Simulation summary

compound & space group & system & theory & remark & result \\
\hline
ordered Mg$_{0.5}$Zn$_{0.5}$Se & P$\bar{4}$m2 & interstitial Pt atom, atomically ordered alloy & r2SCAN+rVV10 with HSE06 band edges & a lower state may be missing; spin-orbit coupling matters here, and is left out; less sure for a partly filled d or f shell; a charge may not be stable; the host's gap may be too narrow & transition level ε(+1/+2) measured from the VBM 0.42 eV; transition level ε(+1/+2) measured down from the CBM 2.52 eV; transition level ε(0/+1) measured from the VBM 0.67 eV; transition level ε(0/+1) measured down from the CBM 2.28 eV \\
lone Zn adatom at a square-microfaceted A step on Al(111) & - & - & transition-state theory on RPBE with r2SCAN+rVV10's prefactor & the same calculation in r2SCAN+rVV10 missed its lab check on barriers; the prefactor is assumed, and may be tenfold off; only a scale, as the barrier is under 3 kT & exchange rate per path for step descent at 25 °C 2e+11 s⁻¹; exchange rate per path for step descent at 100 °C 3e+11 s⁻¹; exchange rate per path for step descent at 250 °C 4.8e+11 s⁻¹; exchange rate per path for step descent at 400 °C 6.1e+11 s⁻¹ \\